Simulation summary

Crystal  Symmetry  System  Method  Remark  Result
Ni3O5Se  R3  -  rVV10  -  density of states within about 0.4 eV of the Fermi energy 0.623 states/eV per atom; near-EF spin polarization 0.89 %; maximum zone-centre vibrational frequency of the computational cell 628.2 cm-1; largest atomic spin magnetic moment 0.460 Bohr magnetons
Rb3LaF6 (rubidium lanthanum fluoride)  C2/m  -  SevenNet-0 (machine-learned potential)  -  isotropic shear modulus μ (Hill approximation) 10.29 GPa; Hill-averaged Young's modulus 27.16 GPa; Voigt-Reuss-Hill Poisson ratio ν_VRH 0.319; polycrystalline longitudinal sound velocity 3.303 km s⁻¹; S-wave velocity of the polycrystalline material 1.702 km s⁻¹; elastic Debye temperature θD 197.2 K
Li2HfBr6  P-31m  -  HSE06+D3  without LO-TO splitting  highest-frequency Γ mode without LO–TO splitting 272 cm-1
LiNi2P2 (lithium nickel phosphide)  I4/mmm  (001) in-plane biaxial strain of +4.5%  SG4  without LO-TO splitting  highest-frequency Γ mode without LO–TO splitting 460 cm-1